Simulation summary

* PtNiTe2 (space group #160): r²SCAN+rVV10 transport spin polarisation P_t (negative for minority spin) 0.0 %, √⟨v_F²⟩ 5.79 10⁵ m/s, minimum plasma frequency over all directions 3.53 eV, resistivity scaling figure of merit ρ_0 × λ 12.6 10⁻¹⁶ Ω m², ρλ along the best axis 10.5 10⁻¹⁶ Ω m², product of bulk resistivity and mean free path along the least favourable axis 21.1 10⁻¹⁶ Ω m²